With CCSD(T)//ωB97X-D3(BJ), we obtain for the gas-phase dissociative electron attachment e⁻ + Si(NMe2)2(OH) → Si(NMe2)2 + OH⁻ (remark: not checked against measurements) a thermodynamic threshold (T = 0 K) of 1.65 eV.

Calculations on orthorhombic Pca2₁ ZrO2 ((101) film at -1% biaxial strain) with r2SCAN+rVV10 yield a d_polar, anion average, referenced to fluorite sites of 0.297 angstrom.